Cd diffusion along the Σ5 (210)[001] symmetric tilt grain boundary in fcc Cu by r2SCAN (remark: this method missed its lab check) => migration barrier of the pair of substitutional Cd and a vacancy on Cu sites (along [001]) 1.39 eV, migration barrier of the pair of substitutional Cd and a vacancy on Cu sites (along [1-20]) 1.39 eV
gas-phase reaction SiHFCl$_{2}$⁻ → SiHCl$_{2}$⁻ + F by ωB97M-V//ωB97X-D3(BJ) (remark: not checked against measurements) => dissociation energy at 0 K 4.47 eV
gas-phase reaction MoO2Cl2(py) → MoO2Cl2 + pyridine, py: pyridine by a collision-limit estimate on ωB97M-V//PBE0-D3(BJ) (remark: not checked against measurements) => log10 of an upper bound on the high-pressure rate constant in s⁻¹ (200 °C) 10.4, log10 of an upper bound on the high-pressure rate constant in s⁻¹ (300 °C) 11.8, log10 of an upper bound on the high-pressure rate constant in s⁻¹ (400 °C) 12.8
a-InGaZnO$_{4}$ (low density, 4.75 g/cc), In atom (neighbours O at 2.13, 2.15, 2.24 and 2.26 Å; H at 1.86 Å; nearest metal Zn at 3.11 Å; 1.86 Å from the defect) at interstitial H (charge -1; as H on metal; nearest metals In at 1.9 Å, Zn at 1.9 Å, In at 2.3 Å, Ga at 3.1 Å and In at 3.3 Å) by r2SCAN (remark: not checked against measurements; a learned potential made the glass; usually not the lowest form at this charge; includes a lasting rearrangement of the glass; without the cell's charged background, about 0.2 eV higher per unit of positive charge; with the core hole its sign may differ) => initial-state In 1s binding-energy shift (relative to its element's mean in the defect-free film) 0.80 eV, initial-state In 1s binding-energy shift (relative to the same atom without the defect) 0.28 eV